DFT results

## 4H-SiC, F(C)-Ti(Si) pair, 4H structure, net charge 0, near-Cs geometry, strictly C1
RPBE at r2SCAN's lattice results
bond length F-Si (at the defect): 1.641 Å